Ag4TiS4 (I-42m) by r2SCAN => E$_{form}$ -0.59 eV per atom
ScAuCo4 (F-43m) by HSE06 => E$_{form}$ -0.34 eV per atom
ordered LiBa$_{0.5}$Ca$_{0.5}$P (P-3m1) by MS1 => E$_{form}$ -1.08 eV per atom
P4 Sr3 Zn2 (C2/m) by HSE06 => E$_{form}$ -0.95 eV per atom